Within DFT-r2SCAN, orthorhombic rhodium oxyhydroxide [No. 31] is found to have a volumetric mass density of 6.87 g cm⁻³ and a signed distance to the hull of all other phases (positive above) of -69 meV per atom.